Calculated properties

[DFT (r2SCAN)] CdMnSe₂ (Cm), phosphorus substitutional on selenium (PSe) (next to 3 Cd and 1 Mn), 1 in 16: M_tot per cell = 1 μB, maximum local spin moment = 4.295 μB